According to AM05, SrPdCu₄ (P6̄m2) (under biaxial strain of +1.5% in the (0001) plane) (remark: doubtful: the k-mesh, or the interpolation on it, may be too coarse) has a DOS near E_F (about ±0.2 eV) of 0.309 states/eV per atom.

According to GGA-PBEsol, Fe₃Ni₅ (Cmmm) has a magnetic moment per atom of 1.4 μB per atom.

At the MACE-MPA-0 (machine-learned potential) level, H-type La₂Si₂O₇ (P1̄) (uniaxial strain ε = -1.6% along [010]) shows a total energy per atom referenced to zero strain of 1.625 meV atom⁻¹ and a stress along the uniaxial loading direction (positive for tension) of -2.417 GPa.

At the PBEsol+DMFT level, Y₂TaNbSn₂ (P4̄m2) (under +3% shear between [110] and [001]) shows a long-time d-shell moment in the paramagnet (maximum over sites) of 0.114 μB, a maximum equal-time d-shell moment of 1.729 μB and a quasiparticle mass enhancement of 1.022.

According to PET-MAD-S 1.6 (machine-learned potential), CuAl₂S₃I (Cm) (uniaxial strain ε = +1.5% along [100]) has a V/N of 23 Å^3/atom.

According to GGA-PBEsol, TaMo₃ (Immm) has a V/N of 16 Å^3/atom.

According to MACE-MPA-0 (machine-learned potential), Ba₂MnZnO₂SeS (P3m1) has a Voigt–Reuss–Hill shear modulus of 23.09 GPa, a VRH Young's modulus of 60.13 GPa, a C11 of 86.03 GPa, a C12 of 43.35 GPa, a C13 of 32.72 GPa and a C33 of 70.91 GPa.

According to GLLB-SC, BaCaCdP₂ (Cmc2₁) (with the lattice vectors of BaCaZnP₂) has a m_e* of 0.38 mₑ.